DFT results

With r2SCAN+U, we obtain for Cs3CuO3 (P-1) a net magnetic moment μ of 0.00 μB/atom. Calculations on a K2BiNbO6(210) slab (Fm-3m) with DFT (r2SCAN) yield a surface energy of 0.72 J/m². With hybrid DFT (HSE06), we obtain for SrGe5(P2Se6)3 (Pc) a calculated band gap of 2.27 eV. With DFT (r2SCAN), we obtain for Al5SiAs4 (R3m) an E_f of -0.40 eV/atom. With DFT (r2SCAN), we obtain for a MoOsB4(001) slab (Pmma) a workfunction of 4.84 eV. With DD-RSH-CAM with spin-orbit coupling, we obtain for SrZn2P2 (P-3m1) a calculated Eg^dir − Eg (DD-RSH-CAM) of 0.48 eV. Calculations on the (01-12) surface of Ti4B2N3 (P-3m1) with DFT (r2SCAN) yield a surface energy of 2.20 J/m². Calculations on Na2VHO2 (C2/m) with r2SCAN+U yield a modulus of rigidity (G) of 58 GPa and a Young's modulus E of 142 GPa.